| compound | symmetry | case | theory | result |
|---|---|---|---|---|
| PTeY2 | C2/m, No. 12 | - | optB88-vdW | density of states within about 0.4 eV of the Fermi level 0.368 states/eV per atom |
| TaNbRu | Fmm2 | - | rev-vdW-DF2 | density of states within about 0.4 eV of the Fermi level 0.885 states/eV per atom |
| AlBaO8Sb2 | P-3m1, No. 164 | - | DFT-LDA | density of states within about 0.4 eV of the Fermi level 0.778 states/eV per atom |
| platinum digermanide (PtGe2) | Pnnm, No. 58 | - | DFT (r2SCAN) | density of states within about 0.4 eV of the Fermi level 0.362 states/eV per atom |
| Al4Co6NbTa | I4/mmm, No. 139 | -2.25% biaxial strain in the (001) plane, other dimensions held | HSEsol | density of states within about 0.4 eV of the Fermi level 0.304 states/eV per atom; energy relative to the unstrained cell 21.30 meV/atom; mean in-plane stress, positive in tension -13.65 GPa |
| Hf3ZrTi2N6 | P-6m2 | - | DFT-LDA | density of states within about 0.4 eV of the Fermi level 0.292 states/eV per atom |
| WIn2SbO8 | Cmmm | - | MS1 | density of states within about 0.4 eV of the Fermi level 0.111 states/eV per atom |
| Ga3Ni2V | P4/mmm, No. 123 | - | DFT (r2SCAN) | density of states within about 0.4 eV of the Fermi level 0.481 states/eV per atom; highest zone-centre vibration of the computed cell 315.4 cm⁻¹ |
| TaVPt6 | Cmmm | - | TM | density of states within about 0.4 eV of the Fermi level 0.662 states/eV per atom; spin polarisation near the Fermi level 21.07 %; largest spin moment on one atom 0.917 μB |
| C5Nb4SiW2 | P3m1, No. 156 | - | LDA (VWN) | density of states within about 0.4 eV of the Fermi level 0.548 states/eV per atom |
| Ge2Pb3Si4Sn3 | Cm, No. 8 | - | DFT (r2SCAN) | density of states within about 0.4 eV of the Fermi level 0.058 states/eV per atom; highest zone-centre vibration of the computed cell 372.3 cm⁻¹; energy of mixing from Sn3Si2Ge and Pb3Si2Ge in the Imm2 structure 10.49 meV/atom |
| AlCuV | P4/nmm, No. 129 | - | vdW-DF-cx | density of states within about 0.4 eV of the Fermi level 0.576 states/eV per atom |
| CoMg3Ni2Pt6 | C2/m, No. 12 | - | AM05 | density of states within about 0.4 eV of the Fermi level 0.868 states/eV per atom; spin polarisation near the Fermi level -31.18 %; largest spin moment on one atom 1.774 μB |
| CoV | P2/m, No. 10 | - | hybrid DFT (HSE06) | density of states within about 0.4 eV of the Fermi level 0.309 states/eV per atom; highest zone-centre vibration of the computed cell 317.8 cm⁻¹ |
| Si2Ta3 | P4/mbm, No. 127 | - | r2SCAN+D3(BJ) | density of states within about 0.4 eV of the Fermi level 0.480 states/eV per atom |
| Al5Pt | I4/mcm, No. 140 | - | hybrid DFT (HSE06) | density of states within about 0.4 eV of the Fermi level 0.191 states/eV per atom |